Calculated properties

Q: What does r²SCAN give for PdSe2Sr [Cmcm, No. 63]?
A: The cell volume per atom is 26.3 Å3/atom.

Task: estimate the PET-OMat-S (machine-learned potential) result for Fe4NiPt [P2/m, No. 10].
Answer: cell volume per atom 12.3 Å3/atom

Task: estimate the GGA-PBEsol result for Al3Au2Ba [C2/m, No. 12].
Answer: cell volume per atom 22.0 Å3/atom

Task: estimate the SevenNet-0 (machine-learned potential) result for CV3 [Pnma, No. 62].
Answer: cell volume per atom 11.1 Å3/atom